We ran r2SCAN on Al₃NiCo₂ in C2/m, #12 (-4.5% equibiaxial strain in (001), other strain components zero) and found that its electronic density of states near the Fermi level (within about 0.2 eV) is 0.351 states/eV per atom, its E_strained − E_unstrained is 70.04 meV atom⁻¹ and its mean in-plane stress σ∥ (positive = tensile) is -23.60 GPa.